Computed values

- In<sub>2</sub>Li<sub>2</sub>YCa (P-3m1): PET-OMat-S (machine-learned potential) lowest zone-centre optic mode frequency (negative when imaginary) 72.12 cm⁻¹
- CdLaPS (R-3m), +3.6% shear strain between [0001] and [1-100]: DFT-r2SCAN average nearest-neighbour interatomic distance 2.730 Å, shortest P–X distance (X in the first shell) 2.699 Å, longest P–neighbour distance in the first coordination sphere 2.747 Å
- HfZrPt12In2 (I4/mmm): DFT-HSE06 calculated VBM–CBM gap 0.00 eV
- Nb<sub>3</sub>TiC<sub>2</sub>P<sub>2</sub> (P3m1): DFT-r2SCAN formation energy from the elements -1.01 eV atom⁻¹
- VRb<sub>3</sub>CO<sub>8</sub> (Cm): DFT-HSE06 calculated smallest valence-to-conduction band gap at the same k-point 4.276 eV
- monoclinic PtSe2Te2V (Cm), ↑↑↓: HISS calculated VBM–CBM gap 0.00 eV
- InGaZnO4 (R3m), +1% biaxial strain in the (10-10) plane: DFT-r2SCAN energy relative to the unstrained structure 1.704 meV atom⁻¹, average in-plane normal stress (+ tensile, − compressive) 2.442 GPa
- Pd<sub>3</sub>Nb<sub>4</sub> (P6/mmm): DFT-r2SCAN formation energy from the elements -0.21 eV atom⁻¹
- POI<sub>3</sub> (Pmn2<sub>1</sub>), +0.5% uniaxial strain along [001]: PET-MAD-S 1.6+D3(BJ) (machine-learned potential) energy relative to the unstrained structure 0.022 meV atom⁻¹, uniaxial tensile stress (negative in compression) 0.038 GPa
- Sc<sub>4</sub>N<sub>2</sub>Se<sub>3</sub> (C2/m): SevenNet-0 (machine-learned potential) (remark: without LO-TO splitting) highest phonon wavenumber at q = 0 (without LO–TO splitting) 647 cm⁻¹
- MoWNb<sub>2</sub>O<sub>8</sub> (Cmmm): DFT-r2SCAN calculated VBM–CBM gap 0.00 eV
- Ni<sub>3</sub>Hf<sub>2</sub>Si<sub>4</sub> (P-3m1), on the lattice of Ti2Ni3Si4: DFT-r2SCAN average nearest-neighbour interatomic distance 2.282 Å, mean distance between the hafnium site and the 3 closest atoms 2.450 Å